Simulation summary

Task: estimate the transition-state theory on r2SCAN+rVV10 result for the reaction [C4H10O3P]H* + Hf(OtBu)4 → [C4H10O3P]Hf(OtBu)3* + tBuOH (Hf(OtBu)4 = tetrakis(tert-butoxo)hafnium) at a full inhibitor layer of butylphosphonic acid (bound by BuPO3H2 + OH* → PC4H10O3* + H2O; 3.3 per nm²) on amorphous HfO$_{2}$ surface bearing 6.7 OH groups per nm² (1.19 nm² surface unit cell, gas-phase pressure of 10 Pa) (remark: not checked against measurements; one patch of a glass that a learned potential made; with estimated vibrations).
Answer: log10 of the back-reaction rate constant in s⁻¹ at 250 °C 9.9, Arrhenius activation energy for desorption of the gaseous product at 250 °C 0.32 eV, log₁₀ of the Arrhenius prefactor for desorption of the gaseous reaction product, in s⁻¹, at 250 °C 15.8, log10(k$_{des}$/s⁻¹) of the gaseous product at 250 °C 12.8 and log10 γ (γ = reaction probability per collision) at 250 °C -14.6